Computed values

monoclinic BaPoO3 (P21/m) was studied in r2SCAN, where its energy separation between the two highest valence bands equals 0.14 eV.
triclinic C22H36N6NiO2S4 (P-1) was studied in r²SCAN+rVV10, where its energy separation between the two highest valence bands equals 0.47 eV.
Within r2SCAN, olivine magnesium orthogermanate is found to have an energy separation between the two highest valence bands of 0.00 eV.
orthorhombic Cs3KI4 (Cmmm) was studied in r²SCAN+rVV10, where its energy separation between the two highest valence bands equals 0.00 eV.
Nb2O3 (R-3) was studied in r2SCAN, where its energy separation between the two highest valence bands equals 1.22 eV.
monoclinic C20H22F4O6S2 (C2) was studied in r²SCAN+rVV10, where its energy separation between the two highest valence bands equals 0.00 eV.
Within r2SCAN, cubic hafnium tungstate is found to have an energy separation between the two highest valence bands of 0.00 eV.
Within r2SCAN, K3NaCr2O8 (P-3m1) is found to have an energy separation between the two highest valence bands of 0.00 eV.
Within r²SCAN+rVV10, monoclinic AgZnGaSe3 (Cm) is found to have an energy separation between the two highest valence bands of 0.48 eV.
Li4NI (Pbcm) was studied in r2SCAN, where its energy separation between the two highest valence bands equals 0.01 eV.
tetragonal Sr4Sn3O10 (I4/mmm) was studied in r2SCAN, where its energy separation between the two highest valence bands equals 0.00 eV.
triclinic FeGe4P4 (P1) was studied in r2SCAN, where its energy separation between the two highest valence bands equals 0.09 eV.